At the r²SCAN level, Nd4Pt3Ga16 (space group P4/mmm, no. 123) shows a V/N of 19.0 Å³ per atom.

At the HSEsol level, Cs2CaTe2 (space group Ibam, no. 72) shows a V/N of 48.6 Å³ per atom.

At the r²SCAN level, Al31RhO48 (space group R3) shows a V/N of 8.6 Å³ per atom.

At the r²SCAN+U level, NaFeAs2O7 (space group C2, no. 5) shows a V/N of 12.3 Å³ per atom.

At the r²SCAN level, CaGaAlSe4 (space group P4/nbm) shows a V/N of 25.3 Å³ per atom.

According to r²SCAN, Ni2ZnGe2 (space group P-3m1, no. 164) has a V/N of 13.7 Å³ per atom.

According to r²SCAN, Sr2YNiPO3 (space group P4/nmm, no. 129) has a V/N of 17.0 Å³ per atom.

According to r²SCANh, Be7PbSn8As16 (space group I-4, no. 82) has a V/N of 23.2 Å³ per atom.